{"compound": "Au₂Lu₅Te₂", "space_group": "Cmce, No. 64", "method": "r2SCAN+rVV10", "unscreened plasma energy of free electrons [eV]": 1.61, "least unscreened plasma energy over polarisations [eV]": 0.92, "lowest plasmon [eV]": 14.97, "sunlight absorbed by an opaque piece [%]": 53, "daylight through a 10 nm film [%]": 36, "width of hyperbolic range [eV]": 0.00}
{"compound": "Sn₃AuNa₂", "space_group": "P6₃/mmc, No. 194", "method": "DFT-r2SCAN", "unscreened plasma energy of free electrons [eV]": 1.99, "least unscreened plasma energy over polarisations [eV]": 1.82, "lowest plasmon [eV]": 11.88, "sunlight absorbed by an opaque piece [%]": 47, "daylight through a 10 nm film [%]": 13, "width of hyperbolic range [eV]": 0.00}